First-principles data

Within PBEsol on HSE06 geometries, the point defect Ba_Hf in monoclinic HfO2 (charge -1, spin 1/2, about C1 symmetry, nucleus: Ba with 8 O at 2.38 to 3.27 Å, part of the defect, 4.43 Å from the atom with the most spin) (remark: this charge is never the stable one) is found to have a quadrupole coupling eQVzz/h of ¹³⁷Ba of -117 MHz and a net spin on the atom (in its Voronoi cell) of 0.027 electrons.